First-principles data

When RaSnS3 in Pnma is calculated with r2SCAN+rVV10, the E_f is -1.3 eV atom⁻¹. When SrNi2Ge in P6_3/mmc is calculated with DFT (r2SCAN), the unscreened Drude plasma energy is 5.34 eV, the minimum unscreened plasma energy over polarizations is 1.62 eV, the energy of the lowest plasmon mode is 12.37 eV, the negative of the ratio of the real to the imaginary part of the permittivity at 633 nm is 0.12, the solar absorptance of an opaque sample is 43 % and the light transmittance τv of a 10 nm layer is 39 %.